## Ti at the Ru(0001)/Si-terminated 3C-SiC(111) coincidence interface, solute coverage 1 atom per 0.76 nm², 4:3 coincidence cell, 30° rotation, SiC strained 1.4% and 1.4%
RPBE results
remark: the same calculation in r2SCAN missed its lab check; an idealized interface, with no sites tried inside the SiC; a lower, rearranged form on a fracture surface isn't counted; includes a transfer of charge that parted faces wouldn't have
change in Griffith work of interfacial separation per solute atom (Rice-Wang, negative if embrittling), solute on the SiC fracture surface: 1.52 eV